Computed values

Task: estimate the r2SCAN+rVV10 result for C₁₆H₁₂O₂S (P-1, No. 2).
Answer: calculated bandgap energy 2.81 eV

Q: What does HSE give for Rb3RhO3 (Cmcm)?
A: The calculated bandgap energy is 2.55 eV.

Task: estimate the HSE result for OsCsF₆ (R-3, No. 148).
Answer: calculated bandgap energy 3.83 eV

Task: estimate the HSE result for GaCoNaF₆ (P-31c, No. 163).
Answer: calculated bandgap energy 5.10 eV